Simulation summary

tetragonal TlLi2NaI4 (space group I-42m) by r2SCAN+rVV10 -> average Bader charge of Na 0.86 e, average Bader charge of Li 0.90 e, average Bader charge of Tl 0.58 e, average Bader charge of I -0.81 e
Zr4Ru5Sn (space group P4/mmm) by r²SCAN -> imaginary part of the dielectric constant due to interband transitions at 3 eV 22, imaginary part of the dielectric constant due to interband transitions at 5 eV 15
monoclinic ZnVO7Se2 (space group P21/c) by r2SCAN+U -> calculated smallest direct gap 1.94 eV
rhombohedral TiAl2MgO6 (space group R3) by r²SCAN -> Al–O nearest-neighbor distance 1.84 Å, Ti–O nearest-neighbor distance 1.90 Å, Mg–O nearest-neighbor distance 2.00 Å
orthorhombic Mn5Ge (space group Cmmm) by r²SCAN -> magnetic moment 0.4 μ_B/atom
Ca3ScIn12 (space group P4/mmm) by r²SCAN -> average Bader charge of Ca 1.29 e, average Bader charge of Sc 1.38 e, average Bader charge of In -0.44 e
rhombohedral Au3BaKH6 (space group R3) by HSE06 -> calculated smallest direct gap 3.19 eV, calculated band gap including spin-orbit coupling 2.96 eV, calculated smallest direct gap including spin–orbit coupling (SOC) 2.96 eV
tetragonal rubidium tetrafluoroaluminate (RbAlF4) (space group P4/mmm) by r²SCAN -> effective mass of electrons 0.51 m_e